Computed values

We ran LDA on Ba$_4$PI$_2$Br$_3$ (No. 8) (remark: doubtful: it includes the strain energy of another functional's geometry) and found that its energy of mixing ΔE$_{mix}$ (reference states: Ba$_4$PI$_5$ and Ba$_4$PBr$_5$, both in space group C2/m) is 10.35 meV atom⁻¹.